Formula & Symmetry & Case & Theory & Remark & Result \\
\hline
N4Y3Zr2 & #164 & neutral Zr antisite on the Y site (6-fold site), 36-atom cell, from the pure elements & PBEsol & - & defect formation enthalpy ΔH_f 0.12 eV \\
Ni5PPt6 & #71 & (0 0 1) surface plane, 11.5 Å film & HSE06 & - & theoretical band gap 0.00 eV \\
Y8CoIr3Pd2 & Pm & - & PBEsol & - & E_form -0.66 eV/atom \\
Rh5Ta4 & - & slab cut parallel to the (100) plane, about 8 Å thick ({110} on the underlying cubic axes) & r²SCAN & - & work function 4.19 eV \\
Al4CdP4Se & #160 & neutral Al self-interstitial, 40-atom cell & WC & - & theoretical maximum bandgap in the neighbourhood of the Fermi energy 0.296 eV; theoretical electronic gap between occupied and empty levels 0.000 eV \\
I2S2Zr & #2 & - & r2SCAN+rVV10 & - & theoretical maximum bandgap in the neighbourhood of the Fermi energy 1.456 eV; theoretical electronic gap between occupied and empty levels 1.456 eV \\
AlBN2 & #160 & neutral B antisite on the Al site, 64-atom cell, from the pure elements & LDA & doubtful: it includes the strain energy of another functional's geometry & defect formation enthalpy ΔH_f 0.17 eV \\
Al5NAs3Sb & Cm & Te substituting for As (site 1 of 3), 1 in 18 & r²SCAN & - & a-axis lattice constant 20.49 angstrom; b-axis lattice constant 3.920 angstrom; unit-cell parameter c 5.423 angstrom; mean dopant–neighbour distance over the 4 closest atoms 2.665 angstrom; volume change per atom 1.073 % \\
NiPt6Zn2 & #69 & - & LDA & - & near-Fermi-level density of states (DOS, window half-width ≈ 0.4 eV) 0.906 states/eV per atom \\
PtS & #84 & Sb replacing Pt (site 2 of 3), 1 in 16 & optB88-vdW & doubtful: it includes the strain energy of another functional's geometry & energy of substitution 1.10 eV \\
C5TaTi3W & #160 & neutral Ti vacancy defect (site 2 of 3), 40-atom cell & r²SCAN & - & near-Fermi-level density of states (DOS, window half-width ≈ 0.4 eV) 0.268 states/eV per atom \\
Se8Ti3Zr & - & neutral Zr antisite on the Ti site in a sheet, 36-atom cell & HSE06 & - & theoretical electronic gap between occupied and empty levels 0.397 eV \\
Fe2InTi & #123 & (1 1 0) surface plane, 8.5 Å film & LDA & - & magnetic moment 0.58 μ_B/atom \\
AsIn6P5 & #5 & neutral In vacancy defect (site 2 of 3), 36-atom cell, from the pure elements & r²SCAN & doubtful & defect formation enthalpy ΔH_f 4.56 eV \\
Pb4STe3 & #12 & - & GFN1-xTB (tight binding) & - & volume per atom 28.2 Å^3/atom \\
AlGaHgSe2 & #12 & - & PBE0+SOC & doubtful: it relaxed to a cell whose proportions differ from the given one's by over 8% & volume per atom 29.6 Å^3/atom \\
CaSi3 & #139 & Sc replacing Ca (17-fold site), 1 in 16 & r2SCAN+rVV10 & - & near-Fermi-level density of states (DOS, window half-width ≈ 0.4 eV) 0.319 states/eV per atom \\
MnNi4Pd & #216 & neutral N at an interstitial site, 24-atom cell, from the pure elements & PBEsol & - & defect formation enthalpy ΔH_f 0.48 eV \\
CFFrO3Pb & #187 & - & HSE06 & - & m_e* 0.52 mₑ \\
S7SeSn2Zr2 & #156 & Br replacing S (site 5 of 7), 3.57% Br & r2SCAN+D3(BJ) & doubtful & net μ_spin per cell 0.272 μB; maximum local spin moment 0.037 μB \\
TiNiSi4 & C2/m & neutral Si vacancy (next to 4 Ni and 6 Si), 36-atom cell, from the pure elements & PBEsol & - & defect formation enthalpy ΔH_f 1.21 eV \\
Br2LiRb & #71 & (1 0 0) surface plane, 4.3 Å film & r²SCAN & - & E_vac − E_VBM 6.44 eV \\
pyrite-type GeN2 & #205 & Cd replacing Ge, 1 in 8 & HSE06 & - & theoretical maximum bandgap in the neighbourhood of the Fermi energy 2.429 eV; theoretical electronic gap between occupied and empty levels 0.000 eV \\
BeCdTe3Zn & #156 & (11-20) surface plane, 8.5 Å film & GLLB-SC & - & theoretical band gap 3.04 eV \\